Computed values

compound; case; functional; remark; bond distance R(Cl–W) [Å]; length of the Cl-Rh bond to the substrate [Å]; height above the topmost non-hydrogen atom of the adsorbate-free surface [Å]
Rh(111) (clean surface); Cl atom (bonded to W, and to Rh of the surface) of intact adsorbed WOCl4, areal coverage of 1.01 per square nanometer; r2SCAN+rVV10; "partly dissociated, with a bond stretched by over 18%; at best metastable, as a reacted form is lower"; 2.35; 2.39; 2.5